DFT (PBEsol) predicts that mixed 1/2⟨111⟩ dislocation (character angle 71°) with an F interstitial in tantalum (space group Im-3m) (Burgers vector 1/2⟨111⟩, line along ⟨111⟩, glide plane (110), one defect per 8.5 Å of line) has a nearest-neighbor distance of F in the bulk of 2.05 Å and a Löwdin atomic charge on F (bulk) of -0.28 e.